{"formula": "IrNi₅Pt₄(1 0 1) surface", "sg": "P4/mmm, No. 123", "case": "slab thickness = 10.6 Å", "xc": "PBEsol", "density of states N(E) averaged over approximately EF ± 0.2 eV [states/eV per atom]": 1.632, "spin polarization around the Fermi energy [%]": -34.94, "largest on-site spin moment [Bohr magnetons]": 0.776}
{"formula": "IrRhTi₄", "sg": "P4/mmm, No. 123", "xc": "r²SCAN+SOC", "density of states N(E) averaged over approximately EF ± 0.2 eV [states/eV per atom]": 0.391}
{"formula": "Ru₂Si₂Zr(1 0 0) surface", "sg": "I4/mmm, No. 139", "case": "slab thickness = 8.1 Å", "xc": "r²SCAN+SOC", "density of states N(E) averaged over approximately EF ± 0.2 eV [states/eV per atom]": 0.565}
{"formula": "SnSi3C2Ge2", "sg": "Fmm2", "xc": "r²SCAN", "density of states N(E) averaged over approximately EF ± 0.2 eV [states/eV per atom]": 0.235}
{"formula": "AgTe₂Zn", "sg": "I4̄2d, No. 122", "xc": "PBEsol", "density of states N(E) averaged over approximately EF ± 0.2 eV [states/eV per atom]": 0.625}
{"formula": "CoNiSi(1 1 0) surface", "sg": "Pnma, No. 62", "case": "slab thickness = 5.9 Å", "xc": "r²SCAN", "density of states N(E) averaged over approximately EF ± 0.2 eV [states/eV per atom]": 0.483, "spin polarization around the Fermi energy [%]": -30.54, "largest on-site spin moment [Bohr magnetons]": 1.628}
{"formula": "NbFe2Te3", "sg": "P21/m", "case": "sheet, 1 layer", "xc": "HSE06", "density of states N(E) averaged over approximately EF ± 0.2 eV [states/eV per atom]": 0.148, "spin polarization around the Fermi energy [%]": -30.60, "largest on-site spin moment [Bohr magnetons]": 3.154}
{"formula": "GaNb", "sg": "I4₁/amd, No. 141", "xc": "PBEsol", "density of states N(E) averaged over approximately EF ± 0.2 eV [states/eV per atom]": 0.290, "G_VRH [GPa]": 81.92, "Young's modulus E in the Hill approximation [GPa]": 211.9, "C11 [GPa]": 256.1, "C12 [GPa]": 147.9, "C13 [GPa]": 104.5}